DFT results

formula	case	method	shortest bond distance around W at the energetically preferred domain-wall site [Å]	Bader charge of W at its most stable site at the domain wall [e]	shortest W bond length in the preferred domain [Å]	net atomic charge of W from Bader analysis, preferred domain [e]
W_Ti at the 180° domain wall parallel to (100) in the tetragonal phase of BaTiO₃	a and b fixed to the SrTiO₃ lattice, q = +2, defect site (0.5, 0.5, 0.5) in the paraelectric reference cell, 65 Å² of wall per defect	r²SCAN+rVV10	1.84	3.09	1.84	3.09